rhombohedral Hf₂Pt₂GeSn [R3m] was studied in DFT-PBEsol, where its static permittivity equals 20.4.

orthorhombic B₅N₃P₂ [Imm2] was studied in GFN1-xTB (tight binding), where its theoretical band gap equals 1.81 eV.

Within DFT-r2SCAN, tetragonal PbBe₂SiP₄ [I4̄] is found to have a volume of 18.7 Å³/atom.

Within PET-OMat-S (machine-learned potential), ScTiRe4 [F-43m] is found to have a bulk modulus of 234 GPa.

trigonal ordered Sn₀.₂₅Si₀.₇₅ [P3m1] (at a pressure of 2 GPa) was studied in DFT-PBEsol, where its volume equals 22.6 Å³/atom.

Within LAK, monoclinic Ni₂CoSi₃P₆ [C2] (remark: doubtful: it includes the strain energy of another functional's geometry) is found to have an energy of mixing from NiSiP2 and CoSiP2 in the P-4m2 structure of 3.083 meV/atom.

trigonal GaInPSb [P3m1] ((0001) biaxial strain, ε = -2%) was studied in DFT-r2SCAN, where its density of states within about 0.2 eV of the Fermi level equals 0.146 states/eV per atom, its energy relative to the unstrained cell equals 8.259 meV/atom and its mean in-plane stress, positive in tension equals -2.349 GPa.

Within DD-RSH-CAM, cubic PbRhTiLi [F4̄3m] (uniaxial [001] strain of +1%, laterally clamped) is found to have a theoretical band gap of 1.20 eV.

orthorhombic InBAl₃Sb₅ [Imm2] was studied in DFT-PBEsol, where its energy of formation equals 0.11 eV/atom.

cubic MoTiNb₂ [F4̄3m] was studied in RPA@r2SCAN, where its energy of formation equals 0.01 eV/atom.

rhombohedral LiAlO₂ (lithium aluminum oxide) [R3̄m] was studied in DFT-HSE06, where its theoretical band gap equals 5.66 eV.

GaAlB2N4 [Pm] was studied in MS-PBEl (remark: doubtful), where its mean electron mass equals 0.46 m_e.

monoclinic Sc₂SiGeO₇ [Cm] was studied in optB86b-vdW (remark: doubtful: it includes the strain energy of another functional's geometry), where its energy of mixing from Sc2Si2O7 and Sc2Ge2O7 in the C2/m structure equals 4.691 meV/atom.

InAl3AsSb3 [Cm] (at 2 GPa) was studied in PBE0-1/3, where its theoretical band gap equals 2.17 eV.

Within DFT-r2SCAN, tetragonal AlInZnTe₄ [I4̄] is found to have an energy of formation of -0.54 eV/atom.

rhombohedral ordered Sr₀.₅Ca₀.₅S [R3̄m] was studied in DFT (LDA), where its volume equals 23.7 Å³/atom.

monoclinic Sn₃Ge₂Pb₇ [Cm] was studied in DFT-HSE06, where its energy of formation equals 0.21 eV/atom.

Within DFT-HSE06, tetragonal Zr₂La₂O₅Te₂ [I4/mmm] is found to have an energy of formation of -3.05 eV/atom.

Within optPBE-vdW, rhombohedral Sn₂HfS₆ [R3̄] (at a pressure of 2 GPa) (remark: without LO-TO splitting) is found to have a top optical phonon of 324 cm-1.

orthorhombic ordered TaAl₁.₅In₀.₅ [Fmmm] was studied in DFT-HSE06, where its volume equals 22.1 Å³/atom.

Within SCC-DFTB (tight binding), silicon-III ((110) biaxial strain, ε = +1%) (remark: without LO-TO splitting) is found to have a top optical phonon of 461 cm-1. In experiments on unstrained Si (Fd-3m), the highest zone-centre phonon is 520 cm⁻¹ (Raman scattering).

tetragonal MnAuRhTa [I4̄m2] (in the unit cell of TaRhNiMn) was studied in MACE-MPA-0 (machine-learned potential), where its highest zone-centre vibration of the computed cell equals 260.0 cm⁻¹.

Within DFT (LDA), tetragonal SnCd₃ [P4/mmm] (in the unit cell of In₃Sn) (remark: doubtful) is found to have a density of states within about 0.2 eV of the Fermi level of 0.448 states/eV per atom and a mean Fermi velocity of 11.95 10⁵ m/s.

Within vdW-DF-C09, rhombohedral Zn₃Ni₃Ge [R3̄m] (remark: doubtful) is found to have a density of states within about 0.2 eV of the Fermi level of 0.472 states/eV per atom.

monoclinic SrP₄ [P2₁/c] was studied in HLE16, where its mean electron mass equals 1.24 m_e.

Pb2Ge2SeTe3 [R-3m] was studied in DFT-r2SCAN, where its volume equals 29.3 Å³/atom.

Within MACE-MPA-0 (machine-learned potential), rhombohedral Pt₃Ba [R3̄m] (uniaxially strained by -3% along [112̄0]) is found to have a volume of 24.7 Å³/atom.

orthorhombic Zn₂GeO₄ (zinc germanate) [Imma] was studied in DFT-HSE06, where its lattice constant a equals 5.869 Å, its lattice constant b equals 11.84 Å, its lattice constant c equals 8.528 Å, its density equals 5.993 g/cm³, its mean distance to the nearest neighbour equals 1.871 Å and its mean distance from Ge to its 4 nearest neighbours equals 1.771 Å. Experimentally, Zn2GeO4 (R-3) has a density of 4.823 g/cm³.

Within MACE-MPA-0 (machine-learned potential), tetragonal Cu₂AgMg [I4/mmm] is found to have an elastic constant C44 of 57.42 GPa, a Poisson's ratio (Hill average) of 0.324, a longitudinal speed of sound in a polycrystal of 4.293 km/s, a transverse speed of sound in a polycrystal of 2.189 km/s and an elastic Debye temperature of 296.2 K.

tetragonal AgMgKTe₂ [I4̄m2] was studied in DFT-HSE06 (remark: doubtful), where its hole mass (harmonic mean over directions) equals 0.731 m_e.

Within DFT-HSE06, BaCuSn3 [I4mm] (+0.5% biaxial strain in the (100) plane) is found to have a density of states within about 0.2 eV of the Fermi level of 0.222 states/eV per atom, an energy relative to the unstrained cell of -2.133 meV/atom and a mean in-plane stress, positive in tension of -0.705 GPa.

Within DFT-HSE06, rhombohedral Sn₃SbO₄F₃ [R3] (remark: doubtful: it includes the strain energy of another functional's geometry) is found to have an energy of formation of -1.62 eV/atom.